Si in bcc Mo (at the Σ13 (431)[-111] STGB), solute coverage 0.99 atoms/nm²
functional: RPBE
remark: the same calculation in r2SCAN missed its lab check
most negative segregation energy among the sites, from the most stable site in bulk Mo (negative = attractive): -0.70 eV